First-principles data

When Al5Fe10Ta4Tb in I4/mmm (double counting: fixed, bands: r2scan, kelvin: 600) is calculated with r2SCAN+DMFT at 600 K with a fixed double counting, paramagnetic, with an assumed rate for phonons (remark: with mostly assumed scattering), the DMFT resistivity at 600 K is 208 μΩ·cm and the paramagnetic DMFT Seebeck coefficient at 600 K is 23 μV/K.

When SnGeTe2 in R3m (temperature: 600, bands: hse06, carriers: electrons, doping: 19) is calculated with strained cells' stresses (r2SCAN), the input longitudinal modulus for the AMSET calculation is 35 GPa.

When U2Ra2O7 in Cmcm is calculated with r2SCAN+U, the shear modulus G is 47 GPa and the Young's modulus E is 122 GPa.

We ran r2SCAN meta-GGA on GeAs2 in P-421m and found that its shear modulus G is 22 GPa and its Young's modulus E is 50 GPa.

When V3TiO8 in P1 is calculated with r2SCAN+U, the ΔHf is -2.7 eV atom⁻¹.

When Ga3Zn7Cs4Sb13 in R3c is calculated with r2SCAN meta-GGA, the shear modulus G is 27 GPa and the Young's modulus E is 66 GPa.

We ran r2SCAN meta-GGA on Hf6CCl12 in R-3 and found that its calculated Eg is 0.7 eV.

We ran r2SCAN+U on titanium(III) oxide (Ti2O3) in Pbcn and found that its ΔHf is -3.1 eV atom⁻¹. Measurements on Ti2O3 (R-3c) find a formation enthalpy of -1516.5 kJ/mol.